Calculated properties

TiRu5Al4 in P4/mmm, (110) surface, 4.2 Å film by GGA-PBEsol -> surface formation energy 2.7 J m⁻²